Calculated properties

K2BrClF2 in I4mm / r2SCAN / volume per atom 22.9 A^3/atom
NiPdF6 in R-3, rhombohedral / r²SCAN+rVV10 / magnetic moment per atom 0.25 Bohr magnetons per atom [experimental value: saturation moment per atom = 0.177 μB (LiSbF6 type, 4.2 K, magnetization vs 1/H)]
half-Heusler PtTiGe, -1.5% biaxial strain in the (110) plane / r2SCAN / lowest zone-centre optic mode frequency (negative when imaginary) 197.9 cm^-1 / one-third of the trace of the high-frequency dielectric tensor 17.26 / n_avg (long-wavelength limit, mean over directions) 4.155
Na2PtBr6 in R-3 / HSE06+D3(BJ) / elastic stiffness c33 25.07 GPa / elastic stiffness c44 10.66 GPa / max. Γ phonon freq. (computed cell) 243.4 cm^-1 / isotropic Poisson ratio (VRH) 0.277
AlCuPt2 in Pmmm, orthorhombic / HSE06 / electronic density of states near the Fermi level (within about 0.2 eV) 0.174 states/eV per atom / mean Fermi velocity ⟨vF⟩ 11.16 10⁵ m/s
Zn3BeS4 in P-43m, cubic / HSE06 (remark: doubtful: it includes the strain energy of another functional's geometry) / formation energy from the elements -0.98 eV atom⁻¹
Ga2AlCo9 in Immm, orthorhombic / r2SCAN / magnetic moment per atom 1.24 Bohr magnetons per atom
CdAg2GeS3Se in Cm, monoclinic / SCAN (remark: doubtful: it includes the strain energy of another functional's geometry) / formation energy from the elements -0.40 eV atom⁻¹
ordered Sc0.25In0.25Al0.5N in I-4, tetragonal / PBEsol (remark: doubtful) / reciprocal of the direction-averaged inverse hole effective mass 1.571 m₀
HfPt3S8 in P-3m1, +3% biaxial strain in the (0001) plane, other dimensions held / PBEsol / computed direct gap Eg,dir 0.917 eV
CdHg4Se3Te2 in Imm2 / PET-OMat-S (machine-learned potential) / K0 37 GPa
ordered Sn0.5Ge0.5 in R-3m, rhombohedral, +1% biaxial strain in the (0001) plane / r2SCAN / lattice parameter a 4.377 angstrom / length of lattice vector c 21.38 angstrom / D_calc 5.372 g cm⁻³ / average nearest-neighbour interatomic distance 2.638 angstrom / smallest first-neighbour distance of tin 2.652 angstrom / distance from Sn to its farthest first-shell neighbor 2.764 angstrom
HfCu2Rb2S4 in C222, orthorhombic, +1.5% uniaxial strain along [001] / PBEsol / lowest zone-centre optic mode frequency (negative when imaginary) 53.16 cm^-1
Sc4Bi3Te in Cmmm / HSE06 / electronic density of states near the Fermi level (within about 0.4 eV) 0.316 states/eV per atom / Voigt–Reuss–Hill shear modulus 38.33 GPa / isotropic Young's modulus in the Voigt–Reuss–Hill (VRH) scheme 96.32 GPa / isotropic Poisson ratio (VRH) 0.256 / isotropic aggregate VP 3.994 km/s / S-wave velocity of the polycrystalline material 2.286 km/s
Ga2Mg2Se3Te2 in P-3m1, trigonal / LDA / volume per atom 24.8 A^3/atom
Ga2IrRu in Fm-3m, cubic / PBEsol / volume per atom 13.5 A^3/atom
ordered MgGe0.5Si0.5As2 in I-4, tetragonal, on the lattice of Mg2SnSiAs4 / HSE06 (remark: without LO-TO splitting) / ω_max(Γ) 365 cm^-1
hexagonal close-packed Lu, +2% biaxial strain in the (11-20) plane / HSE06 (remark: without LO-TO splitting) / ω_max(Γ) 115 cm^-1
ordered BeGe0.5Si0.5P2 in I-4, tetragonal / GW (G₀W₀@r²SCAN) / computed E_gap 1.80 eV
Ba2MgIn3 in Cm / HSE12s+SOC / electronic density of states near the Fermi level (within about 0.2 eV) 0.446 states/eV per atom
1T-GeTe2 / rVV10+SOC / electronic density of states near the Fermi level (within about 0.2 eV) 0.632 states/eV per atom
InPt2Mg in Pmm2, orthorhombic / WC / computed E_gap 0.00 eV
MoTiTaS6 in P3m1, trigonal / rVV10 / formation energy from the elements -1.13 eV atom⁻¹
WV6Si in Pm-3, cubic / PBEsol (remark: without LO-TO splitting) / ω_max(Γ) 325 cm^-1
NbTaSi in Fmmm, orthorhombic / MS1 / formation energy from the elements -0.49 eV atom⁻¹
Al5In in Pmmm, orthorhombic / PET-OMat-S (machine-learned potential) (remark: doubtful: it relaxed to a cell whose proportions differ from the given one's by over 8%) / volume per atom 18.6 A^3/atom
MgScAu2 in P63/mmc / PET-MAD-S 1.6 (machine-learned potential) / lowest zone-centre optic mode frequency (negative when imaginary) 41.69 cm^-1
MgSrO2 in I4_1/amd, tetragonal / G0W0+BSE / RI at 589 nm (incl. excitons) 1.916
AuCuDy2 in Fm-3m, cubic, +3% shear strain between [110] and [001] / r2SCAN / computed E_gap 0.00 eV
Pt2Ni3Co in P3m1, trigonal / PBEsol / volume per atom 12.3 A^3/atom
ScBa2O3 in Immm, orthorhombic / AM05 / volume per atom 18.1 A^3/atom
CuNa4KO2Se in P4/mmm, tetragonal, +3% uniaxial strain along [001], other dimensions held / HSEsol / computed E_gap 2.60 eV